First-principles data

atomic sulfur on the bare W(110) surface, surface coverage 0.88 /nm² / RPBE / shortest bond from adsorbate S to surface W 2.42 Å